First-principles data

With r2SCAN meta-GGA, we obtain for a (010) slab of monoclinic Cu$_6$Ni$_5$ (space group #12) an electron work function of 4.68 eV.
With r2SCAN meta-GGA, we obtain for orthorhombic Sc$_5$Ge$_4$ (space group #64) a volume per atom of 20.0 Å³ per atom.